formula  space group  method  elastic modulus c11 [GPa]  elastic modulus c12 [GPa]  elastic modulus c13 [GPa]  elastic modulus c33 [GPa]  elastic modulus c44 [GPa]  elastic modulus c66 [GPa]
Ti4FePd3  P4/mmm  r2SCAN  242  65.5  135  237  70.5  36.5